Zr2Pd2Bi in P4/mbm, #127 | r2SCAN | reflectance (450 nm): 58 % | reflectance (550 nm): 58 % | reflectance (633 nm): 54 % | reflectance (650 nm): 54 %
Sc3TlC in Pm-3m, #221 | r2SCAN | reflectance (450 nm): 51 % | reflectance (550 nm): 47 % | reflectance (633 nm): 48 % | reflectance (650 nm): 47 %
Sr2CaPd4Bi3 in P-4m2 | r2SCAN+rVV10 | reflectance (450 nm): 39 % | reflectance (550 nm): 41 % | reflectance (633 nm): 50 % | reflectance (650 nm): 50 %
Y3Mg11 in Immm, #71 | r2SCAN | reflectance (450 nm): 60 % | reflectance (550 nm): 61 % | reflectance (633 nm): 59 % | reflectance (650 nm): 58 %
LiRhZnSn in F-43m, #216 | r2SCAN | reflectance (450 nm): 43 % | reflectance (550 nm): 41 % | reflectance (633 nm): 37 % | reflectance (650 nm): 40 %
Ni2PdCu9 in P4/mmm, #123 | r2SCAN | reflectance (450 nm): 60 % | reflectance (550 nm): 62 % | reflectance (633 nm): 64 % | reflectance (650 nm): 64 %
AgBi2F11 in Ibam, #72 | r2SCAN | reflectance (450 nm): 23 % | reflectance (550 nm): 18 % | reflectance (633 nm): 15 % | reflectance (650 nm): 14 %
MgZr2Pt9 in P4/mmm, #123 | r2SCAN | reflectance (450 nm): 63 % | reflectance (550 nm): 59 % | reflectance (633 nm): 60 % | reflectance (650 nm): 60 %
PtAg3 in R-3m, #166 | r2SCAN | reflectance (450 nm): 51 % | reflectance (550 nm): 70 % | reflectance (633 nm): 76 % | reflectance (650 nm): 77 %
MoNi3Pd3 in P6_3/m, #176 | r2SCAN | reflectance (450 nm): 66 % | reflectance (550 nm): 68 % | reflectance (633 nm): 68 % | reflectance (650 nm): 68 %
Ca2Ag2In3 in C2/m, #12 | r2SCAN | reflectance (450 nm): 60 % | reflectance (550 nm): 65 % | reflectance (633 nm): 66 % | reflectance (650 nm): 66 %
ZrIr2Zn in Fm-3m | r2SCAN | reflectance (450 nm): 48 % | reflectance (550 nm): 44 % | reflectance (633 nm): 63 % | reflectance (650 nm): 64 %